Computed values

Formula  Space group  Theory  Result
L12 Zr3In  -  anisotropic Eliashberg theory in r²SCAN  superconducting transition temperature from anisotropic Eliashberg theory with the r2SCAN functional 0.5 K
(101)-oriented HgVO3 surface  P-1  r2SCAN  surface energy per unit area 0.36 J m-2